Calculated properties

NbTa₂VC₂ (niobium tantalum vanadium carbide) (Pm)
functional: r2SCAN+SOC
density of electronic states g(E) within roughly 0.2 eV on either side of the Fermi level: 0.298 states/eV per atom

IrAl₅ intermetallic (Pmmm), +1.6% isotropic strain within the (010) plane
functional: DFT-r2SCAN
density of electronic states g(E) within roughly 0.2 eV on either side of the Fermi level: 0.337 states/eV per atom
strain energy: 5.025 meV atom⁻¹
avg. in-plane stress (+ = tension): 3.225 GPa

CaCuSiGe₂ (I4mm)
functional: DFT-PBEsol
room-temperature resistivity: 17 micro-ohm cm

Be₄SeTe₃ (P-4m2)
functional: DFT-r2SCAN
enthalpy of formation: -0.6 eV per atom

Ta₃Mo₂ intermetallic (I4/mmm)
functional: DFT-PBEsol
mean atomic volume: 17 A^3/atom

La₃LuO₆ (lanthanum lutetium oxide) (P3m1), pressurized to 20 GPa
functional: r2SCAN+SOC
calculated bandgap energy: 4.2 eV

IO₂F (Cc)
functional: rMS-RPBEl
calculated bandgap energy: 2.6 eV

BaSr2Tl3S3Cl3 (Cm), +1% biaxial strain in the (001) plane
functional: DFT-r2SCAN
remark: without LO-TO splitting
highest Γ-point phonon frequency: 216 1/cm

Rb₂Li₂TeSe (Imma)
functional: mBEEF
remark: doubtful
directionally averaged hole effective mass (harmonic mean): 0.997 mₑ

MgScIrSi (magnesium scandium iridium silicide) (F-43m)
functional: DFT-PBEsol
remark: without LO-TO splitting
highest Γ-point phonon frequency: 350 1/cm

SO₃ (P2₁/c), +1% isotropic strain within the (010) plane
functional: G0W0+BSE
binding energy E_b of the lowest-energy direct exciton: 2.370 eV
lowest dipole-allowed exciton energy: 7.879 eV
n(589 nm) with excitonic effects: 1.590

Fe6ZnSi (P4/mmm)
functional: PET-OMat-S (machine-learned potential)
remark: doubtful: it relaxed to a cell whose proportions differ from the given one's by over 8%
mean atomic volume: 11 A^3/atom